Simulation summary

We ran r2SCAN on Bi at the coincidence interface of Cu(111) with β-Si3N4(0001) (most stable site, one solute atom per 0.50 nm², matched at 9:1 surface cells, rotated by 0°, Si3N4 strained by -0.3% and -0.3%) (remark: an idealized interface, with no sites tried inside the Si3N4) and found that its distance from the Bi solute to the nearest Cu atom is 2.58 Å, its distance from the Bi solute to the nearest N atom is 3.20 Å, its distance from the Bi solute to the nearest Si atom is 3.40 Å, its net Bader charge of the Bi solute is 0.25 e, its magnetic moment of the Bi solute (Hirshfeld) is 0.00 μ_B and its Voronoi volume VV of solute Bi is 15.7 Å^3.